According to DFT (PBE), CsCl-type CoHf has a spin moment of Hf of 0.00 μB and a spin moment of Co of 0.76 μB.